Calculated properties

compound, theory, remark, result
AlHf electrode on amorphous ZrO2, r2SCAN, a learned potential made the glass, work function Φ of the detached electrode 3.71 eV; unrelaxed work of adhesion 3.22 J/m^2
"interface of K0.5Ag0.5Ta0.5Nb0.5O3 with PbTiO3, coherently strained to (001)-oriented K0.5Ag0.5Ta0.5Nb0.5O3", a dielectric-dependent hybrid + SOC, this method failed a lab check: barrier for electrons, ΔEc (PbTiO3 relative to K0.5Ag0.5Ta0.5Nb0.5O3) 0.129 eV